| compound | symmetry | theory | compression modulus [GPa] |
|---|---|---|---|
| manganese(III) sulfate | P1 | r²SCAN+U | 52 |